First-principles data

When NbCoNiGa in F-43m is calculated with r2SCAN, the states at the Fermi level is 0.52 per eV per atom.
When Ca2Rh3AuSn4 in P-4m2 is calculated with r2SCAN, the states at the Fermi level is 0.58 per eV per atom.
We ran r2SCAN on Zr$_2$PdBe$_2$ in P4/mbm and found that its states at the Fermi level is 0.63 per eV per atom.
When LaNiZn$_2$Al in Imm2 is calculated with r2SCAN, the states at the Fermi level is 0.75 per eV per atom.
We ran r2SCAN on hexagonal BaVS3 in P63/mmc and found that its states at the Fermi level is 0.43 per eV per atom.
We ran r2SCAN on TiIr4Zn2Ga in P4/mmm and found that its states at the Fermi level is 0.18 per eV per atom.
When Y$_2$Ir$_4$AlGe$_3$ in P-4m2 is calculated with r2SCAN, the states at the Fermi level is 0.60 per eV per atom.
When Co$_2$Ni$_4$Pt$_3$ in C2/m is calculated with r2SCAN, the states at the Fermi level is 0.80 per eV per atom.
When iron monoboride in Cmcm is calculated with r2SCAN, the states at the Fermi level is 0.46 per eV per atom.
When LaTa2Co9 in R-3m is calculated with r2SCAN, the states at the Fermi level is 0.94 per eV per atom.
When La2CoGaBi in P4/mmm is calculated with r2SCAN+rVV10, the states at the Fermi level is 0.44 per eV per atom.
When LaNi$_2$Si$_2$ in P4/nmm is calculated with r2SCAN, the states at the Fermi level is 0.64 per eV per atom.
We ran r2SCAN on YGa$_6$Al in P4/mmm and found that its states at the Fermi level is 0.36 per eV per atom.
We ran r2SCAN on Sc2PtZn in P4/mmm and found that its states at the Fermi level is 0.54 per eV per atom.
We ran r2SCAN on W2Ru5ZnB2 in P4/mbm and found that its states at the Fermi level is 0.33 per eV per atom.
When Rh$_2$Zn$_2$Si in P4/mbm is calculated with r2SCAN, the states at the Fermi level is 0.40 per eV per atom.
When Zr$_4$FeSi in P4/mcc is calculated with r2SCAN, the states at the Fermi level is 0.58 per eV per atom.
We ran r2SCAN on Cu$_3$Sn in R-3m and found that its states at the Fermi level is 0.26 per eV per atom.
When NbVGaC in P-3m1 is calculated with r2SCAN, the states at the Fermi level is 0.57 per eV per atom.
When Ca$_3$AuAl$_3$ in C2/m is calculated with r2SCAN, the states at the Fermi level is 0.64 per eV per atom.
When Hf4SnC3 in P63/mmc is calculated with r2SCAN, the states at the Fermi level is 0.27 per eV per atom.
We ran r2SCAN on Ca3LaAg2 in Pmc21 and found that its states at the Fermi level is 1.02 per eV per atom.
When TaVSb$_4$ in Cm is calculated with r2SCAN, the states at the Fermi level is 0.15 per eV per atom.
When Eu$_2$CdAs$_2$ in Cmc2$_1$ is calculated with r2SCAN+rVV10, the states at the Fermi level is 0.096 per eV per atom.
We ran r2SCAN on Mg$_6$CuZn in I4/mmm and found that its states at the Fermi level is 0.36 per eV per atom.
We ran r2SCAN on Mn$_2$CuGa$_4$ in I4/mmm and found that its states at the Fermi level is 0.32 per eV per atom.
We ran r2SCAN on Ba$_2$Mg$_4$Sn$_3$Ge in P-4m2 and found that its states at the Fermi level is 0.27 per eV per atom.
We ran r2SCAN on Ti2FeGe2 in C2/m and found that its states at the Fermi level is 0.49 per eV per atom.
When Y$_3$Se$_4$ in C2/m is calculated with r2SCAN+rVV10, the states at the Fermi level is 0.33 per eV per atom.
When Ca$_2$MnIr$_3$Ga$_4$ in P-4m2 is calculated with r2SCAN, the states at the Fermi level is 0.46 per eV per atom.
We ran r2SCAN on TmCr$_4$Al$_8$ in I4/mmm and found that its states at the Fermi level is 0.29 per eV per atom.
We ran r2SCAN on LaTaRu$_2$ in P4/mmm and found that its states at the Fermi level is 0.77 per eV per atom.